Computed values

Task: estimate the hybrid DFT (HSE06) result for Li6PN (P-6m2) (1 + 1 superlattice).
Answer: formation energy -0.48 eV per atom

Task: estimate the PET-OMat-S (machine-learned potential) result for Pt3Ni2Ag (P4/mmm).
Answer: formation energy -0.05 eV per atom